According to hybrid DFT (HSE06), K2InCl4F in P4/mmm has a computed least direct gap of 4.91 eV.
At the r²SCAN+rVV10 level, Mo4O9 in No. 156 shows a formation energy of -1.89 eV per atom.